First-principles data

[r2SCAN-L] hafnium titanium phosphide (HfTi3P4) (Pm-3m): ΔEf = -1.17 eV per atom
[HSE06] Ca4Au4As3P (Fmm2): ΔEf = -0.90 eV per atom
[BLYP] rubidium niobium sulfide (RbNbS3) (Cmc21) (remark: doubtful: it includes the strain energy of another functional's geometry): ΔEf = -1.25 eV per atom
[PET-OMAD-S+D3(BJ) (machine-learned potential)] InSb3STe5 (Cm): ΔEf = -0.19 eV per atom
[PBEsol] InAl2As3 (P3m1): ΔEf = -0.33 eV per atom
[PBEsol] CaZrPt2 (P4/mmm): ΔEf = -0.95 eV per atom
[r2SCAN] titanium tantalum nitride (Ti2TaN3) (Immm): ΔEf = -1.66 eV per atom
[PBEsol] Ga4PSb3 (R3m): ΔEf = -0.14 eV per atom
[r2SCAN+SOC] Au2Te2S (C2/m): ΔEf = 0.01 eV per atom
[r2SCAN] HfRu2Cd (P4/mmm): ΔEf = -0.21 eV per atom
[PET-OMAD-S (machine-learned potential)] TaNb3P3N (Cm): ΔEf = -1.01 eV per atom
[r2SCAN] intermetallic LiHfIrSn (F-43m): ΔEf = -0.84 eV per atom